Calculated properties

| crystal | case | method | remark | result |
|---|---|---|---|---|
| gas-phase formation of ReClF5 and Al(CH3)2F from ReF6 and Al(CH3)2Cl via ligand exchange | - | transition-state theory with Eckart tunneling on ωB97M-V//ωB97X-D3(BJ) | not checked against measurements; overstated, as the saddle lies below the reactants; strong spin-orbit coupling is left out | log10 of the reaction probability per collision (100 °C, high-pressure limit) -6.4; log10 of the reaction probability per collision (200 °C, high-pressure limit) -6.4; log10 of the reaction probability per collision (300 °C, high-pressure limit) -6.3; log10 of the reaction probability per collision (400 °C, high-pressure limit) -6.2 |
| gas-phase protolysis B(CH3)3 + CH3C(O)OH → B(CH3)2(OC(CH3)(O)) + CH4 | - | transition-state theory with Eckart tunneling on ωB97M-V//ωB97X-D3(BJ) | this method missed its lab check on rates | log10 of the reaction probability per collision (100 °C, high-pressure limit) -10.6; log10 of the reaction probability per collision (200 °C, high-pressure limit) -9.8; log10 of the reaction probability per collision (300 °C, high-pressure limit) -9.1; log10 of the reaction probability per collision (400 °C, high-pressure limit) -8.6 |
| the gas-phase reaction MoCp2 + Si(OOH)(OSiH3)3 → MoH(OOSi(OSiH3)3)Cp2 | second reactant: a molecular model of a hydroperoxide; surface modeled: silica | transition-state theory with Eckart tunneling on ωB97M-V//ωB97X-D3(BJ) | not checked against measurements; needs a change of spin, so may be far slower; another path, which needs no crossing of spins, may set the rate | log10 of the reaction probability per collision (100 °C, singlet path, high-pressure limit) -10.9; log10 of the reaction probability per collision (200 °C, singlet path, high-pressure limit) -10.4; log10 of the reaction probability per collision (300 °C, singlet path, high-pressure limit) -10.0; log10 of the reaction probability per collision (400 °C, singlet path, high-pressure limit) -9.7 |
| oxidative addition of CH4 to Rh(C2H4)2(acac) in the gas phase, giving RhH(C2H4)2(acac)(CH3) | acac: acetylacetonate | transition-state theory with Eckart tunneling on ωB97M-V//ωB97X-D3(BJ) | this method missed its lab check on rates; may be far slower at low pressure | log10 of the reaction probability per collision (100 °C, high-pressure limit) -25.6; log10 of the reaction probability per collision (200 °C, high-pressure limit) -20.9; log10 of the reaction probability per collision (300 °C, high-pressure limit) -17.9; log10 of the reaction probability per collision (400 °C, high-pressure limit) -15.6 |
| protolytic ligand substitution of Ti(CH3)Cl3(g) with (CH3)2NNH2(g) that produces Ti(CH3N(CH3)NH)Cl3(g) and releases CH4(g) | - | transition-state theory with Eckart tunneling on ωB97M-V//ωB97X-D3(BJ) | this method missed its lab check on rates | log10 of the reaction probability per collision (100 °C, high-pressure limit) -12.4; log10 of the reaction probability per collision (200 °C, high-pressure limit) -11.3; log10 of the reaction probability per collision (300 °C, high-pressure limit) -10.5; log10 of the reaction probability per collision (400 °C, high-pressure limit) -9.9 |
| gas-phase reaction MoCp2 + SiH(OSiH3)3 → MoH(Si(OSiH3)3)Cp2 | second reactant: a molecular model of a hydride; surface modeled: silica | transition-state theory with Eckart tunneling on ωB97M-V//ωB97X-D3(BJ) | not checked against measurements; spin-contaminated; needs a change of spin, so may be far slower; another path, which needs no crossing of spins, may set the rate | log10 of the reaction probability per collision (100 °C, singlet path, high-pressure limit) -8.5; log10 of the reaction probability per collision (200 °C, singlet path, high-pressure limit) -8.0; log10 of the reaction probability per collision (300 °C, singlet path, high-pressure limit) -7.6; log10 of the reaction probability per collision (400 °C, singlet path, high-pressure limit) -7.3 |
| the gas-phase protolysis NbCl5 + CH3CH2OH → Nb(CH3CH2O)Cl4 + HCl | - | transition-state theory with Eckart tunneling on ωB97M-V//ωB97X-D3(BJ) | this method missed its lab check on rates; overstated, as the saddle lies below the reactants | log10 of the reaction probability per collision (100 °C, high-pressure limit) -4.2; log10 of the reaction probability per collision (200 °C, high-pressure limit) -4.5; log10 of the reaction probability per collision (300 °C, high-pressure limit) -4.6; log10 of the reaction probability per collision (400 °C, high-pressure limit) -4.7 |
| Pt(CH2)(CH3)(CO)2 + HCl abstraction channel of the gas-phase Cl + Pt(CH3)2(CO)2 reaction | - | transition-state theory with Eckart tunneling on ωB97M-V//ωB97X-D3(BJ) | not checked against measurements; overstated, as the saddle lies below the reactants | log10 of the reaction probability per collision (100 °C, high-pressure limit) 0.0; log10 of the reaction probability per collision (200 °C, high-pressure limit) -0.2; log10 of the reaction probability per collision (300 °C, high-pressure limit) -0.5; log10 of the reaction probability per collision (400 °C, high-pressure limit) -0.7 |
| protolytic ligand substitution of TaBr5(g) with CH3CH(CH3)OH(g) that produces Ta(CH3CH(CH3)O)Br4(g) and releases HBr(g) | - | transition-state theory with Eckart tunneling on ωB97M-V//ωB97X-D3(BJ) | this method missed its lab check on rates; overstated, as the saddle lies below the reactants | log10 of the reaction probability per collision (100 °C, high-pressure limit) -3.3; log10 of the reaction probability per collision (200 °C, high-pressure limit) -4.0; log10 of the reaction probability per collision (300 °C, high-pressure limit) -4.3; log10 of the reaction probability per collision (400 °C, high-pressure limit) -4.6 |
| gas-phase reaction HfCp2Cl2 + cyclo[OSiH2OSiH2OSiH2] → Hf(OSiH2OSiH2OSiH2(cyclo[CHCHCHCHCH]))CpCl2 | second reactant: a molecular model of a siloxane ring of three Si; surface modeled: silica | transition-state theory with Eckart tunneling on ωB97M-V//ωB97X-D3(BJ) | not checked against measurements; another of the model's groups binds in the highest saddle, which may lie too low | log10 of the reaction probability per collision (100 °C, high-pressure limit) -28.1; log10 of the reaction probability per collision (200 °C, high-pressure limit) -23.6; log10 of the reaction probability per collision (300 °C, high-pressure limit) -20.6; log10 of the reaction probability per collision (400 °C, high-pressure limit) -18.5 |
| the gas-phase protolysis MoF6 + CH3SH → Mo(CH3S)F5 + HF | - | transition-state theory with Eckart tunneling on ωB97M-V//ωB97X-D3(BJ) | this method missed its lab check on rates | log10 of the reaction probability per collision (100 °C, high-pressure limit) -14.3; log10 of the reaction probability per collision (200 °C, high-pressure limit) -12.3; log10 of the reaction probability per collision (300 °C, high-pressure limit) -11.0; log10 of the reaction probability per collision (400 °C, high-pressure limit) -10.1 |
| the gas-phase oxidative addition IrCl(CO)3 + SiH2Cl2 → Ir(SiH2Cl)Cl2(CO)3 | - | transition-state theory with Eckart tunneling on ωB97M-V//ωB97X-D3(BJ) | this method missed its lab check on rates; may be far slower at low pressure | log10 of the reaction probability per collision (100 °C, high-pressure limit) -20.4; log10 of the reaction probability per collision (200 °C, high-pressure limit) -17.4; log10 of the reaction probability per collision (300 °C, high-pressure limit) -15.4; log10 of the reaction probability per collision (400 °C, high-pressure limit) -13.9 |
| gas-phase protolysis Pt(CH3)2(cod) + CH3CH(CH3)OH → Pt(CH3CH(CH3)O)(CH3)(cod) + CH4 | cod: 1,5-cyclooctadiene | transition-state theory with Eckart tunneling on ωB97M-V//ωB97X-D3(BJ) | this method missed its lab check on rates | log10 of the reaction probability per collision (100 °C, high-pressure limit) -23.4; log10 of the reaction probability per collision (200 °C, high-pressure limit) -20.1; log10 of the reaction probability per collision (300 °C, high-pressure limit) -17.9; log10 of the reaction probability per collision (400 °C, high-pressure limit) -16.3 |
| the gas-phase protolysis MoO(CH3O)Cl3 + CH3OH → MoO(CH3O)2Cl2 + HCl | - | transition-state theory with Eckart tunneling on ωB97M-V//ωB97X-D3(BJ) | this method missed its lab check on rates | log10 of the reaction probability per collision (100 °C, high-pressure limit) -5.4; log10 of the reaction probability per collision (200 °C, high-pressure limit) -5.4; log10 of the reaction probability per collision (300 °C, high-pressure limit) -5.4; log10 of the reaction probability per collision (400 °C, high-pressure limit) -5.3 |
| gas-phase reaction SnH3Cl + H2 → SnH4 + HCl | - | transition-state theory with Eckart tunneling on ωB97M-V//ωB97X-D3(BJ) | this method missed its lab check on rates | log10 of the reaction probability per collision (100 °C, high-pressure limit) -29.5; log10 of the reaction probability per collision (200 °C, high-pressure limit) -23.9; log10 of the reaction probability per collision (300 °C, high-pressure limit) -20.2; log10 of the reaction probability per collision (400 °C, high-pressure limit) -17.6 |
| the gas-phase protolysis Ta(CH3O)5 + N2H4 → Ta(NH2NH)(CH3O)4 + CH3OH | - | transition-state theory with Eckart tunneling on ωB97M-V//ωB97X-D3(BJ) | this method missed its lab check on rates | log10 of the reaction probability per collision (100 °C, high-pressure limit) -7.4; log10 of the reaction probability per collision (200 °C, high-pressure limit) -7.1; log10 of the reaction probability per collision (300 °C, high-pressure limit) -6.9; log10 of the reaction probability per collision (400 °C, high-pressure limit) -6.7 |